## Ru2RhNi2Al5 (#99), neutral Ru-site vacancy (V_Ru) (8-fold site), 40-atom simulation cell, with respect to the elemental phases
r2SCAN-L results
remark: doubtful: it includes the strain energy of another functional's geometry
formation energy: 1.3 eV

## Ca8As5Se (I-4), neutral C interstitial, 28-atom cell, from the pure elements
BLYP results
remark: doubtful: it includes the strain energy of another functional's geometry
formation energy: 2.6 eV

## CaSn2Bi2 (#63), neutral Sn-site vacancy (V_Sn) (site 1 of 2), supercell size: 30 atoms
HSE12s results
density of states within about 0.4 eV of the Fermi level: 0.419 states/eV per atom

## Ni6Zn2Ge (#189)
r2SCAN results
lattice constant a: 6.775 Å
lattice constant c: 2.571 Å
density: 9.027 g/cm³
mean distance to the nearest neighbour: 2.417 Å
shortest distance between two atoms: 2.378 Å

## Ti2PtNiGe2 (#6)
HSE06 results
theoretical widest gap near the Fermi level: 0.768 eV
theoretical gap between filled and empty levels: 0.768 eV

## ZnSeO3 (#62), Zn-site Ag (Ag_Zn), substitution level 1/8
PBEsol results
net spin moment of the cell: 1 μB
largest spin moment on one atom: 0.406 μB

## Au2In2Bi (100) (#36), 8.6 Å thick film
PBEsol results
work function: 4.3 eV

## BaNiO3 (#186)
HSE06 results
theoretical widest gap near the Fermi level: 3.193 eV
theoretical gap between filled and empty levels: 3.193 eV

## ordered Hf0.4Zr0.4Ti0.2N (#107), neutral Zr-on-Hf antisite defect (Zr_Hf) (site 1 of 2), 50-atom simulation cell, with respect to the elemental phases
r2SCAN results
formation energy: -0.1 eV

## MgAuZn2 (#119)
PET-MAD-S 1.6 (machine-learned potential) results
shear modulus (Hill average): 19.83 GPa
Young's modulus (Hill average): 55.13 GPa
elastic constant C11: 107.3 GPa
elastic constant C12: 62.51 GPa
elastic constant C13: 78.62 GPa
elastic constant C33: 101.0 GPa

## ordered Cd0.5Zn0.5S (#122)
PBEsol results
volume: 22 Å³ per atom

## SrCoSeO6 (#149), neutral H at an interstitial site (H_i), supercell size: 27 atoms
r2SCAN results
density of states within about 0.4 eV of the Fermi level: 0.212 states/eV per atom
spin polarisation near the Fermi level: -42.86 %
net spin moment of the cell: 2 μB
largest spin moment on one atom: 0.723 μB